DFT results

| Crystal | System | Theory | Remark | Result |
|---|---|---|---|---|
| Si3Ge in the P-4m2 structure with 0.694% substitution of Si by Ga (2.5×10²⁰ cm⁻³) | ordered alloy, periodic array of neutral dopants, site beside 2 Si and 2 Ge, at the undoped r2SCAN lattice, site symmetry mm2, no spin-orbit coupling | TASK on r2SCAN geometries | the same calculation in HSE06 missed its lab check; another form is close in energy, and other methods may prefer it | optical effective mass along c (undoped host with as many holes in rigid bands) 0.284 m_e; optical effective mass perpendicular to c (undoped host with as many holes in rigid bands) 0.287 m_e |
| 2H-WSe2 (P63/mmc) with Sb on 1% of the Se sites (3.2×10²⁰ cm⁻³) | bulk layered crystal, periodic array of neutral dopants, at the undoped r2SCAN+rVV10 lattice, no spin-orbit coupling | TASK on r2SCAN+rVV10 geometries | the same calculation in HSE06 missed its lab check | optical effective mass along c (undoped host with as many holes in rigid bands) 0.917 m_e; optical effective mass perpendicular to c (undoped host with as many holes in rigid bands) 0.777 m_e |
| α-Ga2O3 (R-3c) doped with Ti on 3.12% of the Ga sites (1.3×10²¹ cm⁻³) | periodic array of neutral dopants, at the undoped r2SCAN lattice, site symmetry 1, no spin-orbit coupling | r²SCAN | the same calculation in HSE06 missed its lab check; another form is close in energy, and other methods may prefer it; dopant states pin the Fermi level, so the carrier count is an estimate | optical effective mass along c (undoped host with as many electrons in rigid bands) 0.277 m_e; optical effective mass perpendicular to c (undoped host with as many electrons in rigid bands) 0.268 m_e |
| P6₃mc phase of ZnO with 1.39% of its zinc atoms replaced by yttrium (5.9×10²⁰ cm⁻³) | periodic array of neutral dopants, at the undoped r2SCAN lattice, no spin-orbit coupling | TASK on r2SCAN geometries | the same calculation in HSE06 missed its lab check | optical effective mass along c (undoped host with as many electrons in rigid bands) 0.386 m_e; optical effective mass perpendicular to c (undoped host with as many electrons in rigid bands) 0.404 m_e |